According to r²SCAN, a Zn atom (bonded to 5 O; 3.88 Å from the defect) at interstitial H (charge -1; as H on metal; nearest metals Ga at 1.6 Å, In at 2.5 Å, In at 2.8 Å, In at 3.1 Å and Ga at 3.2 Å) in non-crystalline InGaZnO4 (remark: not checked against measurements; a learned potential made the glass; usually not the lowest form at this charge; without the cell's charged background, about 0.2 eV higher per unit of positive charge; with the core hole its sign may differ) has an initial-state Zn 1s core-level shift (CLS) from the mean Zn binding energy in the defect-free film of -0.20 eV and a change in the atom's initial-state Zn 1s binding energy on introducing the defect of -0.39 eV.